With transition-state theory with Eckart tunneling on PBE0-D3(BJ)//ωB97X-D3(BJ), we obtain for the protolytic elimination of HF from TiF4 + HI to form TiF3I in the gas phase (remark: the same calculation in ωB97M-V missed its lab check on rates) a log10 of the rate constant in cm³ molecule⁻¹ s⁻¹ (100 °C, high-pressure limit) of -20.9, a log10 of the rate constant in cm³ molecule⁻¹ s⁻¹ (200 °C, high-pressure limit) of -19.2, a log10 of the rate constant in cm³ molecule⁻¹ s⁻¹ (300 °C, high-pressure limit) of -18.0 and a log10 of the rate constant in cm³ molecule⁻¹ s⁻¹ (400 °C, high-pressure limit) of -17.1.
Calculations on the gas-phase silylation AlH(CH3)2 + Si2Cl6 → Al(SiCl3)(CH3)2 + SiHCl3 with transition-state theory with Eckart tunneling on PBE0-D3(BJ)//ωB97X-D3(BJ) (remark: not checked against measurements; a far lower saddle may exist) yield a log10 of the rate constant in cm³ molecule⁻¹ s⁻¹ (100 °C, high-pressure limit) of -21.8, a log10 of the rate constant in cm³ molecule⁻¹ s⁻¹ (200 °C, high-pressure limit) of -20.4, a log10 of the rate constant in cm³ molecule⁻¹ s⁻¹ (300 °C, high-pressure limit) of -19.4 and a log10 of the rate constant in cm³ molecule⁻¹ s⁻¹ (400 °C, high-pressure limit) of -18.7.
With transition-state theory with Eckart tunneling on PW6B95-D3(BJ)//ωB97X-D3(BJ), we obtain for the gas-phase silylation Ru(MeCp)2 + SiH4 → Ru(MeCp)(SiH3) + MeCpH (MeCpH: 1-methylcyclopentadiene) (remark: not checked against measurements; in ωB97M-V at 300 °C it's limited by the products' separation, so only an upper bound) a log10 of the rate constant in cm³ molecule⁻¹ s⁻¹ (100 °C, high-pressure limit) of -47.5, a log10 of the rate constant in cm³ molecule⁻¹ s⁻¹ (200 °C, high-pressure limit) of -38.7, a log10 of the rate constant in cm³ molecule⁻¹ s⁻¹ (300 °C, high-pressure limit) of -32.9 and a log10 of the rate constant in cm³ molecule⁻¹ s⁻¹ (400 °C, high-pressure limit) of -28.8.
With transition-state theory with Eckart tunneling on r²SCAN-D4//ωB97X-D3(BJ), we obtain for the gas-phase reaction SiCl3(CH2CH2CH3) + SiH3OSiOSiH3 → SiCl(OSiH3)2(SiCl2(CH2CH2CH3)) (second reactant: a molecular model of a twofold Si, which is a silylene; surface modeled: silica) (remark: not checked against measurements) a log10 of the rate constant in cm³ molecule⁻¹ s⁻¹ (100 °C, high-pressure limit) of -21.0, a log10 of the rate constant in cm³ molecule⁻¹ s⁻¹ (200 °C, high-pressure limit) of -19.9, a log10 of the rate constant in cm³ molecule⁻¹ s⁻¹ (300 °C, high-pressure limit) of -19.2 and a log10 of the rate constant in cm³ molecule⁻¹ s⁻¹ (400 °C, high-pressure limit) of -18.7.